Formula	Space group	Case	Method	Remark	Result
half-Heusler VCoGe	-	-	PBEsol+DMFT	-	largest lasting magnetic moment of any d shell in the paramagnetic regime 0.000 Bohr magnetons; maximum instantaneous local moment of a d shell 1.841 Bohr magnetons
Ga1 Lu1 O3	No. 167	-	PBEsol	-	softest optical mode frequency at q = 0 (negative if unstable) -145.0 cm^-1; average ε_∞ 4.668; orientationally averaged refractive index in the long-wavelength limit 2.160; refractive index difference n_e − n_o -0.068
Hf3 Mo2 N6 Zr1	No. 187	-	MACE-MPA-0 (machine-learned potential)	-	bulk modulus 255 GPa
Cs3 I1 O1	No. 221	-	PBEsol	-	calculated band gap E_g 0.39 eV
Cs1 In1 S2	No. 15	constrained to the CsGaS2 lattice	PBEsol	-	softest optical mode frequency at q = 0 (negative if unstable) 41.12 cm^-1; average ε_∞ 4.386; orientationally averaged refractive index in the long-wavelength limit 2.094
VFeF6	R-3	+2% biaxial strain in the (0001) plane, other dimensions held	HSE06	-	largest on-site spin moment 4.265 Bohr magnetons
Pt3 Sn1	No. 194	-	PBEsol	-	DOS within ~0.2 eV of E_F 0.565 states/eV per atom
Ca4 O5 Sr1	No. 12	-	r2SCAN	doubtful	electron band mass 0.56 m0
Ba1 Nb1 O9 Sn2 Sr2	No. 156	-	LDA	doubtful: a missing or small moment may come from starting with too little spin, or none	DOS within ~0.4 eV of E_F 0.357 states/eV per atom
La1 Si1 Zn1	No. 187	+3% biaxial strain parallel to (0001)	r2SCAN	-	softest optical mode frequency at q = 0 (negative if unstable) 104.7 cm^-1
Mg2Zn3S4Te	R3m	-	mBEEF	-	electron band mass 0.23 m0
MgScTi	P4/nmm	-	optB88-vdW	-	DOS within ~0.2 eV of E_F 1.208 states/eV per atom